Calculated properties

Within r2SCAN+rVV10, α-cristobalite SiO2(101) with 4.9 NH2 per nm² and adsorbed AlCl3 (adsorbed as the whole molecule, 0.61 per square nanometre) (remark: not checked against measurements; counts from the monomer, though the vapour can be largely dimers; the surface is metastable, as it has a lower form) is found to have an adsorption energy (negative if bound) of -2.33 eV.

Within DFT (r2SCAN), substitutional Cl on the O site in amorphous In-Zn-O (In:Zn = 2:1) (charge +1, as a chloride ion, with Cl bonded to In at 2.56 Å, In at 2.58 Å, In at 2.64 Å, In at 2.85 Å) (remark: a learned potential made the glass) is found to have a highest harmonic wavenumber of the defect's atoms, with the host held of 289 cm-1 and a Bader charge of that Cl of -0.64 e.

Within DFT (r2SCAN), B at the Σ7(321)[-111] symmetric tilt GB in fcc Ir (interstitial, 3.62 solute atoms/nm²) is found to have a shortest B-Ir distance of 2.19 Å, a Bader charge of the B solute of 0.27 e and an expansion normal to the boundary, relative to the clean one of 0.11 Å.

wurtzite GaN with Sc on 8.33% of the cation sites ((0001) film at -3% biaxial strain, one quasi-random Ga44Sc4N48 cell, lowest unconstrained path found for polarization reversal in 48 formula units) was studied in r2SCAN+rVV10, where its volume per cation site (at the transition state) equals 22.73 Å³, its c/a ratio (at the transition state) equals 1.746 and its calculated band gap (at the transition state) equals 2.56 eV.

Within r2SCAN+rVV10, a free-standing ZrO2 slab (parent phase: antipolar orthorhombic Pbca, orientation: (100), cation layers: 6) (Miller indices referred to a 10.1 × 5.3 × 5.1 Å cell, 4 H2O adsorbed per 27 Å² surface cell on each side) (remark: not checked against measurements) is found to have a surface stress along the cell's 5.08 Å edge (positive if tensile) of -2.43 N/m, a surface stress perpendicular to the cell's 5.08 Å edge (positive if tensile) of -2.10 N/m and a magnitude of the shear surface stress along the cell's 5.08 Å edge of 0.00 N/m.

Within ωB97X-D3(BJ), the formation of Ti(SiH2Cl)Cl3 from TiCl4 and SiH2 via gas-phase insertion is found to have a Ti-Cl distance (reacting bond in the first reactant) of 2.16 Å, a Ti-Cl Mayer bond order (reacting bond in the first reactant) of 1.20 and a Hirshfeld charge on the Ti in the first reactant of 0.42 e.

Within BEEF-vdW + harmonic transition-state theory on rescaled rev-vdW-DF2 geometries and vibrations, outward diffusion of H at the Ni-terminated δ-Ni2Si(100) surface (axes b < a < c, 1.9 H atoms/nm², from its most stable site 2.15 to 4.3 Å deep to that up to 2.15 Å deep, no tunneling) (remark: not checked against measurements) is found to have a log10 of the rate constant in s⁻¹ (200 °C) of 9.4, a log10 of the rate constant in s⁻¹ (300 °C) of 10.0 and a log10 of the rate constant in s⁻¹ (400 °C) of 10.4.

Within HSE06 on r2SCAN+rVV10 geometries, Dy-doped tetragonal (P42/nmc) HfO2 with Dy on 6.25% of cation sites and compensating vacancies on 1.56% of O sites (fully relaxed Hf30Dy2O63 supercell, one special quasi-random structure) (remark: not checked against measurements; 4f levels left out) is found to have a highest filled level relative to the polar Pca21 phase's (aligned at the anions) of -0.10 eV and a lowest empty level relative to the polar Pca21 phase's (aligned at the anions) of 1.08 eV.